Computed values

1. fluorinated m-HfO2(-111) slab with 18.3 F atoms per nm² of surface, surface Hf atom (bonded to 4 F and 4 O; 2.2 Å below the adsorbate-free surface's top heavy atom; one of 2 alike) beside reacted SF4 (split into F3S (with no bond to the surface) and F (on Hf)), coverage = 0.76/nm2: PBEsol ΔSCF on r²SCAN+rVV10 geometries (remark: its lab check passed, but had no case like this; the surface is metastable, as it has a lower form; its calibration, in a metal, may not carry over; other products may be lower; less sure for a transition metal in a compound) BE(Hf 4f7/2) relative to E_vac of the surface prior to adsorption (single-line experimental calibration) 24.22 eV